Computed values

crystal & symmetry & system & method & result \\
\hline
rhombohedral ordered Sr$_{0.5}$Ca$_{0.5}$O & R-3m, no. 166 & (11-20) in-plane biaxial strain of -4.5% & PET-OMat-S (machine-learned potential) & volume 14.9 Å³ per atom \\
TaB & Cmcm & - & r2SCAN meta-GGA & density of states within about 0.2 eV of the Fermi level 0.202 states/eV per atom; mean Fermi velocity 6.761 10⁵ m/s \\
CsCaI3 & Cmcm & - & RS-DDH & calculated smallest direct gap 5.786 eV \\
Zr5TaC2N4 & P-6m2 & - & r2SCAN meta-GGA & formation energy -1.44 eV per atom \\